Calculated properties

According to HSE06 ΔSCF on r²SCAN+rVV10 geometries, a Cl atom (in Cl5W; bonded to W, and to Hf of the surface; one of 2 alike) of reacted WCl6 (split into Cl5W (on Hf and O) and Cl (on Hf)) on clean m-HfO2(-111) (coverage 0.76 per nm²) (remark: its lab check passed, but had no case like this; other products may be lower) has an EB(Cl 2p3/2) (adsorbate-free surface E_vac = 0, calibrated to one experimental line) of 204.14 eV.
According to PBEsol ΔSCF on r²SCAN+rVV10 geometries, a Cl atom (in Cl2P; bonded to P; one of 2 alike) of reacted PCl3 (split into Cl2P (on Si) and Cl (on Si)) on dimerized Si(100) (2×1) fully covered by OH/H pairs, one per dimer, with the OH groups in line along one side of the row (coverage 0.85 per nm²) (remark: its lab check passed, but had no case like this; the surface is metastable, as it has a lower form; other products may be lower) has an EB(Cl 2p3/2) (adsorbate-free surface E_vac = 0, calibrated to one experimental line) of 204.04 eV.